First-principles data

| Crystal | Case | Method | Remark | Base-10 logarithm of the equilibrium fractional coverage of the intact adsorbate at 400 °C, without reactions |
|---|---|---|---|---|
| amorphous SiO2 with 4.1 OH per nm² | MoO2Br2 adsorbed on a full inhibitor layer of bis(dimethylamino)dimethylsilane (bound by SiMe2(NMe2)2 + H* → SiC4H12N* + C2H7N; 2.1 per nm²), less one molecule per cell,, 1.45 nm² cell, gas at 10 Pa | transition-state theory on HSE06-D3(BJ)//r2SCAN+rVV10 | not checked against measurements; one patch of a glass that a learned potential made; the reference layer relaxed to a lower form; the slab has a lower form; with estimated vibrations | -7.9 |